At the RPBE on r²SCAN geometries level, B at an Ni site in a-Ni55W45 (site-averaged) (remark: not checked against measurements; a learned potential made the glass; only 2 sites gave a value; sites were chosen for an easy hop of the host's atom) shows an energy barrier for hopping into an adjacent Ni vacancy of 0.63 eV.